Q: What does ωB97M-V//ωB97X-D3(BJ) give for gaseous HfCpF3 (name: (cyclopentadienyl)trifluorohafnium) (remark: the ion is at best metastable)?
A: The hafnium 5d content of the orbital containing the added electron in the relaxed negative ion is 56 %, the hafnium 6s content of the orbital containing the added electron in the relaxed negative ion is 26 %, the carbon 2p content of the orbital containing the added electron in the relaxed negative ion is 7 %, the fluorine 2p content of the orbital containing the added electron in the relaxed negative ion is 5 %, the added-electron orbital character not attributable to occupied free-atom shells (geometry-optimized anion) is 6 % and the root-mean-square orbital radius r_rms of the excess electron (relaxed anion) is 1.9 Å.